First-principles data

- Pd5Te2 [C2/m], (100) surface, 12.4 Å film: DFT-PBEsol (remark: doubtful: the cells may differ in a second way, such as a distortion that only some of them made, so their differences needn't come from the stated change) surface energy γ 1.23 J m-2
- Ga4N3P [Pm]: SevenNet-l3i5 (machine-learned potential) E_f -0.25 eV atom⁻¹
- RhAsP [P21/c], (001) surface, 11.0 Å film: SCAN+rVV10 work function 5.04 eV
- Mg4IrPtAl2 [P-6m2], (11-20) surface plane, t_film = 10.8 Å: SG4 theoretical band gap 0.00 eV
- VMo2TaS8 [Pmm2], substitutional bismuth on the molybdenum site (Bi_Mo) (site 2 of 2), site fraction 1/4: SevenNet-l3i5 (machine-learned potential) (remark: doubtful: it includes the strain energy of another functional's geometry) ΔE_sub 4.79 eV
- Co3Si [I4/mmm], Ga substituting for Si, 1 in 8: DFT-PBEsol density of electronic states g(E) within roughly 0.4 eV on either side of the Fermi level 1.274 states/eV per atom, spin polarization P close to the Fermi level -32.47 %, net magnetic moment of the simulation cell (spin only) 21.84 Bohr magnetons, maximum spin magnetic moment on a single atom 1.315 Bohr magnetons
- Mg4Rh2SnGe [P-6m2], (11-20) surface plane, t_film = 8.8 Å: DFT-PBEsol density of electronic states g(E) within roughly 0.2 eV on either side of the Fermi level 0.461 states/eV per atom
- CrZnSF5 [P1], neutral fluorine vacancy (V_F) (site 8 of 10), 32-atom supercell, elemental reference states: r2SCAN+rVV10 (remark: doubtful: it includes the strain energy of another functional's geometry) E_form 2.65 eV
- Y2AgSe [Cmcm]: r2SCAN+SOC (remark: doubtful: it includes the strain energy of another functional's geometry) E_f -1.20 eV atom⁻¹
- CsHgAlF6 [P312], neutral native cesium interstitial (Cs_i), supercell size: 27 atoms: DFT-PBEsol theoretical widest band gap in the vicinity of the Fermi level 2.257 eV, theoretical occupied-unoccupied gap 0.259 eV
- Mg4La2PtAg [Amm2], neutral lanthanum vacancy (V_La) (next to 3 Ag and 10 Mg), supercell size: 32 atoms: DFT-HSE06 density of electronic states g(E) within roughly 0.4 eV on either side of the Fermi level 0.485 states/eV per atom
- MgLa12In3 [P4/mmm], neutral lanthanum vacancy (V_La) (site 4 of 5), supercell size: 32 atoms: DFT-r2SCAN average outward relaxation of the first-neighbor shell around the defect -0.064 Å, maximum displacement of a host atom from its unrelaxed position 0.331 Å